First-principles data

A nanosheet of AlCl3 (C2/m) (thickness of 3 layers) was studied in PBE0@PBE, where its calculated band gap equals 7.48 eV.
monoclinic GeSiO$_{4}$(001) (P2$_{1}$/c) (7.0 Å film) was studied in HSE06@PBE, where its calculated band gap equals 4.83 eV.